Calculations on Auᵢ in 4H-silicon carbide (4H polytype, charge +2, spin 1/2, about Cs symmetry, nucleus: Si with 4 C at 1.83 to 1.90 Å, 1.83 Å from the atom with the most spin) with PBEsol on HSE06 geometries yield a net spin on the atom (in its Voronoi cell) of 0.013 electrons.
With PBEsol on HSE06 geometries, we obtain for the La_Hf-Zr_Hf associate in polar orthorhombic hafnium dioxide (Pca2₁, orthorhombic) (charge 0, spin 1/2, about C1 symmetry, nucleus: Hf with 7 O at 2.01 to 2.32 Å, 2.09 Å from the atom with the most spin) (remark: a lower, rearranged state exists; the electron may be partly the host's own) a net spin on the atom (in its Voronoi cell) of -0.006 electrons.